Simulation summary

r²SCAN predicts that epsilon-HFeO2 has a magnetic moment of 1.25 μB/atom.